| Crystal | Space group | Case | Method | Remark | Result |
|---|---|---|---|---|---|
| diamond cubic Si | - | (O_i–Ge_Si) defect complex, defect charge 0, near-Cs geometry, strictly C1 | PBEsol at r²SCAN's lattice | - | mean distance from O to 2 Si neighbours (for the defect's O, 64-site cell, one k-point) 1.635 Å |
| 4H-SiC | P63mc | Ga on Si's site next to O on C's site, 4H polytype, charge -1, C1 symmetry | HSE06 at r²SCAN's lattice | the structure may be metastable in r2SCAN | mean distance from O to 2 Si neighbours (for the defect's O) 1.678 Å |
| β-Si3N4 | - | (V_N–O_N) defect complex, q = -1, point group Cs | DFT-r2SCAN | - | mean distance from O to 2 Si neighbours (for the defect's O) 1.648 Å; net spin moment 1 μB |
| Si2N2O | Cmc21 | O on N's site next to a vacancy of Si, charge -3, C1 symmetry | HSE06 at r²SCAN's lattice | - | mean distance from O to 2 Si neighbours (for the defect's O) 1.603 Å |